compound	space group	method	heat of formation [eV per atom]
La4RhTe3	P2/c	r2SCAN+rVV10	-1.54
Pb2CdO2Br2	C2/m, monoclinic	r2SCAN+rVV10	-1.27
Co2Ir	Cmcm, orthorhombic	r2SCAN+rVV10	0.04
CaAu2Sn3	C2/m, monoclinic	r2SCAN	-0.39